Calculated properties

We ran hybrid DFT (HSE06) on NiRuMoW (Pmm2) and found that its average DOS within approximately ±0.2 eV of the Fermi level is 0.627 states/eV per atom and its ⟨vF⟩ is 5.144 10⁵ m/s. When ZnCd2Se3 (P3m1) is calculated with DFT-PBEsol, the elastic constant C33 is 96.33 GPa, the elastic constant C44 is 15.40 GPa, the Poisson's ratio (Voigt–Reuss–Hill average) is 0.352, the longitudinal sound velocity vl (polycrystalline) is 3.771 km s⁻¹, the vt (polycrystal) is 1.801 km s⁻¹ and the Debye temperature from elastic wave velocities is 202.9 K.